{"compound": "B3 Co1 Nb1", "space_group": "#63", "method": "r²SCAN", "volume-normalised absorption cross-section of a small spherical particle in water over 400–700 nm [μm²/μm³]": 13, "volume-normalised absorption cross-section of a small spherical particle in water over 700–1350 nm [μm²/μm³]": 3.9}
{"compound": "Al1 Mn5", "space_group": "#65", "method": "r²SCAN", "volume-normalised absorption cross-section of a small spherical particle in water over 400–700 nm [μm²/μm³]": 16, "volume-normalised absorption cross-section of a small spherical particle in water over 700–1350 nm [μm²/μm³]": 5.3}
{"compound": "Ag1 Hf2 Pd3 Zr6", "space_group": "#123", "method": "r²SCAN", "volume-normalised absorption cross-section of a small spherical particle in water over 400–700 nm [μm²/μm³]": 13, "volume-normalised absorption cross-section of a small spherical particle in water over 700–1350 nm [μm²/μm³]": 4.1}
{"compound": "Sc3NiPd", "space_group": "P21/m", "method": "r²SCAN", "volume-normalised absorption cross-section of a small spherical particle in water over 400–700 nm [μm²/μm³]": 19, "volume-normalised absorption cross-section of a small spherical particle in water over 700–1350 nm [μm²/μm³]": 6.4}